DFT results

Q: What does DFT-r2SCAN give for N_O–Si_Hf in monoclinic hafnium(IV) oxide (remark: N_O–Si_Hf(+4) has rearranged away from the named sites)?
A: The Eb for N_O^{+4} + Si_Hf^{0} -> (N_O-Si_Hf)^{+4} (energy released on pairing) is 2.42 eV.

Q: What does DFT-r2SCAN give for C_Al–H_i in α-aluminum(III) oxide (remark: C_Al–H_i(+2) may not be converged)?
A: The Eb for C_Al^{+1} + H_i^{+1} -> (C_Al-H_i)^{+2} (energy released on pairing) is 1.09 eV.

Q: What does DFT-HSE06 give for F on O's site next to a vacancy of Si in α-quartz SiO2 (P3221)?
A: The Eb for Fermi level at the valence band maximum (energy released on pairing) is 3.02 eV and the Eb for Fermi level in the middle of the gap (energy released on pairing) is 4.52 eV.

Q: What does DFT-r2SCAN give for F_O–Y_Zr in monoclinic zirconium(IV) oxide?
A: The Eb for F_O^{+1} + Y_Zr^{-1} -> (F_O-Y_Zr)^{0} (energy released on pairing) is 0.43 eV.

Task: estimate the DFT-HSE06 result for Sc_Hf–Y_Zr in HfZrO4 (hafnium zirconate) (Pc) (an ordered alloy).
Answer: Eb for Sc_Hf^{0} + Y_Zr^{0} -> (Sc_Hf-Y_Zr)^{0} (energy released on pairing) 0.71 eV and Eb for Sc_Hf^{-1} + Y_Zr^{-1} -> (Sc_Hf-Y_Zr)^{-2} (energy released on pairing) -0.12 eV

Q: What does DFT-HSE06 give for Ti on Ga's site next to interstitial O in β-Ga2O3 (C2/m)?
A: The Eb for Fermi level at the host's own trapped hole's level (energy released on pairing) is -0.50 eV, the Eb for Fermi level in the middle of the gap (energy released on pairing) is 0.25 eV, the Eb for Fermi level at the conduction band minimum (energy released on pairing) is 1.29 eV and the Eb for neutral pair from neutral constituents (energy released on pairing) is 1.08 eV.